tetragonal Sr2PdCd (No. 123) by SCAN (remark: doubtful) → mean carrier speed at the Fermi energy 5.836 10⁵ m/s
tetragonal NbPdAg (No. 107), lattice fixed to that of ZrPdAg by rSCAN → mean carrier speed at the Fermi energy 1.694 10⁵ m/s
hexagonal HfTe (No. 194) by DFT (LDA) (remark: doubtful) → mean carrier speed at the Fermi energy 3.782 10⁵ m/s
TaNi (Pm-3m), on the lattice of TaCu by DFT-PBEsol (remark: doubtful) → mean carrier speed at the Fermi energy 3.288 10⁵ m/s